DFT results

PET-MAD-S 1.6 (machine-learned potential) gives Sr2MgWO6 in Fm-3m (+2.4% biaxial strain in the (001) plane) a total energy per atom referenced to zero strain of 11.65 meV per atom and an average in-plane normal stress (+ tensile, − compressive) of 6.031 GPa.
DFT (PBEsol) gives rhombohedral S1 Se1 Zn2 in R3m, rhombohedral (-0.8% strain applied along the [0001] axis) a total energy per atom referenced to zero strain of 0.506 meV per atom and a uniaxial stress (tension positive) of -0.872 GPa.
EAM (force field) predicts that monoclinic Ag1 Al1 Mo12 Pt2 in P2/m, monoclinic ((010) biaxial strain, ε = -1%) has a total energy per atom referenced to zero strain of 4.709 meV per atom and an average in-plane normal stress (+ tensile, − compressive) of -4.704 GPa.
PET-OMAD-S (machine-learned potential) gives monoclinic Ge1 Mo1 Si5 W2 in Cm, monoclinic ((001) in-plane biaxial strain of +1.5%, no out-of-plane cell relaxation) a total energy per atom referenced to zero strain of 9.281 meV per atom and an average in-plane normal stress (+ tensile, − compressive) of 7.036 GPa.
MACE-MPA-0 (machine-learned potential) gives Pb2AlNbO6 in P4/mmm (+1.2% biaxial strain in the (110) plane) a total energy per atom referenced to zero strain of 3.404 meV per atom and an average in-plane normal stress (+ tensile, − compressive) of 3.492 GPa.
PET-OMat-S+D3(BJ) (machine-learned potential) predicts that tetragonal Ag2 K2 Se1 Te1 in P4mm, tetragonal (+2.4% strain applied along the [001] axis) has a total energy per atom referenced to zero strain of 1.835 meV per atom and a uniaxial stress (tension positive) of 0.888 GPa.
PET-OMAD-S (machine-learned potential) predicts that monoclinic Au3 Ir1 Pd2 in C2/m, monoclinic ((100) biaxial strain, ε = -2.4%) has a total energy per atom referenced to zero strain of 13.55 meV per atom and an average in-plane normal stress (+ tensile, − compressive) of -5.541 GPa.
MACE-MPA-0 (machine-learned potential) gives monoclinic O9 Pb3 Ti1 Zr2 in Pm, monoclinic ((010) biaxial strain, ε = -1.6%) a total energy per atom referenced to zero strain of 4.128 meV per atom and an average in-plane normal stress (+ tensile, − compressive) of -2.967 GPa.
PET-MAD-S 1.6 (machine-learned potential) gives tetragonal Au1 Pb4 Pd1 in I422, tetragonal ((001) biaxial strain, ε = +1.2%) a total energy per atom referenced to zero strain of 1.409 meV per atom and an average in-plane normal stress (+ tensile, − compressive) of 0.757 GPa.
CHGNet 0.3.0+D3(BJ) (machine-learned potential) gives LaBiAl2O6 in R32 (-1.5% biaxial strain in the (0001) plane) a total energy per atom referenced to zero strain of 4.444 meV per atom and an average in-plane normal stress (+ tensile, − compressive) of -4.415 GPa.
GFN1-xTB (tight binding) predicts that W7Mo in P-4m2 (+2% uniaxial strain along [110], other dimensions held) has a total energy per atom referenced to zero strain of 7.961 meV per atom and a uniaxial stress (tension positive) of 6.773 GPa.
DFT (PBE) gives a 2D form of Mo1 O6 W1 (biaxially strained in plane by +1.5%) a total energy per atom referenced to zero strain of 6.695 meV per atom and a mean normal membrane stress (tension positive) of 4.199 N/m.
rigid-ion Morse (force field) predicts that orthorhombic O4 Si1 Sn1 in Pmn2$_{1}$, orthorhombic ((001) in-plane biaxial strain of +2.4%, no out-of-plane cell relaxation) has a total energy per atom referenced to zero strain of 18.70 meV per atom and an average in-plane normal stress (+ tensile, − compressive) of 11.59 GPa.
SevenNet-0 (machine-learned potential) gives hexagonal Fe6 Ge6 Zr1 in P6/mmm, hexagonal (shear strain of +1.5% between the [1$\bar{1}$00] and [11$\bar{2}$0] directions) a total energy per atom referenced to zero strain of 0.325 meV per atom and a stress in shear of 0.502 GPa.
r2SCAN meta-GGA gives LaYAl2O6 in I-42m (-1.5% biaxial strain in the (001) plane) a total energy per atom referenced to zero strain of 5.883 meV per atom and an average in-plane normal stress (+ tensile, − compressive) of -5.878 GPa.
DFT (PBE) predicts that orthorhombic O6 Pb2 Ti1 Zr1 in Pmm2, orthorhombic ((010) biaxial strain, ε = -2.4%) has a total energy per atom referenced to zero strain of 8.468 meV per atom and an average in-plane normal stress (+ tensile, − compressive) of -4.024 GPa.